triclinic Tl₂PbMnCl₆ in P1̄ was studied in r2SCAN+U+rVV10, where its largest spin magnetic moment in an atom-centered sphere equals 4.46 μ_B.
triclinic CaCl₂·4H₂O in P1̄ was studied in r2SCAN+rVV10, where its hole mass mh at 14 degrees from [011] equals 1.7 m₀, its hole mass mh at 5 degrees from [011̄] equals 8.5 m₀ and its m* of holes at 5° from the normal to (100) equals 36 m₀.
orthorhombic LaPtAg in Cmcm was studied in r²SCAN, where its unscreened Drude plasma energy equals 3.97 eV, its minimum principal-axis bare plasma energy ħω_p,min equals 3.56 eV, its ħω of the lowest plasmon equals 11.14 eV, its solar-weighted absorptance of an optically thick sample equals 48 %, its fraction of daylight transmitted by a 10-nm-thick film equals 31 % and its energy width ΔE of the hyperbolic window equals 0.00 eV.
Within r²SCAN, tetragonal Y₃ScAu₄ in P4/mmm is found to have an average volume per atom of 22.1 A^3/atom.